PET-OMat-S (machine-learned potential) run on Pd3Rh2 (R-3m) finished: volume = 15 Å³/atom